Computed values

- HfSe₄Ti (space group No. 10): r2SCAN+rVV10 incompressibility 36 GPa
- In3AlAs4 (space group P-43m): HSE06+D3 magnetic moment 0.00 μB/atom
- Ru2CrSn (space group Fm-3m), (110) surface: RPBE E_ads(H) from RPBE -0.545 eV
- BeP₂ (space group No. 14): r²SCAN magnetic moment 0.00 μB/atom
- Ruddlesden-Popper Fe₂O₇Sr₃: a learned potential, on slabs that it relaxed and DFT didn't area-weighted surface energy of the Wulff shape (MLIP-relaxed slabs, no DFT relaxation) 0.94 J/m², surface area share of the dominant form in the equilibrium morphology (slabs relaxed by ML potential, not DFT) 41 %, Wulff shape flatness (MLIP-relaxed slabs, no DFT relaxation) 1.321, elongation of the equilibrium crystal shape from slabs relaxed with a machine-learned potential rather than DFT 1, sphericity of the equilibrium crystal shape from slabs relaxed with a machine-learning potential rather than DFT 0.86
- hexagonal CdTe, Ag_Cd: r2SCAN+rVV10, against HSE06's band edges deepest defect energy level (above the VBM or below the CBM, whichever is closer) 0.16 eV, ionisation energy of the Ag acceptor (EA − E_VBM) 0.16 eV
- AgCuIn₂S₂Te₂ (space group No. 5): r2SCAN+rVV10 average volume per atom 26.7 Å^3/atom
- C₃Nb₂Zr₂ (space group No. 166): r²SCAN shear modulus 142 GPa, E 352 GPa
- L11 CuNi: r²SCAN (remark: the magnetic order is undecided) magnetic moment 0.00 μB/atom
- Ag₇B₂₄NaO₄₀ (space group No. 1): r2SCANh magnetic moment 0.00 μB/atom
- AlO₃Ta (space group No. 12): HSE average volume per atom 17.4 Å^3/atom
- RhSn2 (space group Fm-3m), (111) surface: RPBE E_ads(H) from RPBE 0.07 eV, ΔE_CO* (RPBE) -0.857 eV, H adsorption energy minus CO adsorption energy (RPBE) 0.93 eV